With SevenNet-0 (machine-learned potential), we obtain for Sr2InO4 [#139] a bulk modulus of 103 GPa.